Simulation summary

## BC8 Si, (110) surface plane, d_slab = 7.1 Å, hydrogen termination
PBE results
ionization energy: 4.71 eV

## Al₂MgSi₂, thin film exposing the (112̄0) face, around 8 Å in thickness, indices relative to the ordered structure's axes, outermost Al exchanged for Tl
HSE06 results
calculated band gap: 0.00 eV

## SrCaTi2O6 (space group Fm-3m)
PBE results
bulk modulus: 172 GPa

## AlGa₃In₄P₈ (space group P3m1)
MACE-MPA-0 (machine-learned potential) results
shear modulus (Hill average): 34.48 GPa
Young's modulus (Hill average): 89.32 GPa
elastic constant C11: 121.3 GPa
elastic constant C12: 57.05 GPa
elastic constant C13: 41.10 GPa
elastic constant C33: 133.5 GPa